Calculated properties

* aqueous cleavage of the Si-O bond of SiF3-OAl(OH)3⁻ (a cluster model of a silicate of Al) by F⁻, 3 additional explicit water molecules, 1 M etchant, associative mechanism: PBE0-D3(BJ)/SMD//B3LYP-D4 (remark: this method missed its lab check; in ωB97M-V/SMD it lies below a neighboring minimum, so is no barrier from that side; continuum solvation is poor at so high a charge; includes the metal's uptake of water; the metal may hold too few waters; forms with a further bridge, which can be much lower, were left out) ΔG of TS1 for Si-F bond formation at 25 °C with respect to the separate reactants 39.1 kJ mol⁻¹